First-principles data

## Ru$_{4}$GeSi$_{3}$ (R3)
SevenNet-l3i5 (machine-learned potential) results
elastic constant C$_{44}$: 47.98 GPa
Poisson's ratio (Hill): 0.328
isotropic aggregate V$_{P}$: 4.922 km s⁻¹
polycrystalline shear wave velocity: 2.488 km s⁻¹
elastic Debye temperature θ$_{D}$: 347.0 K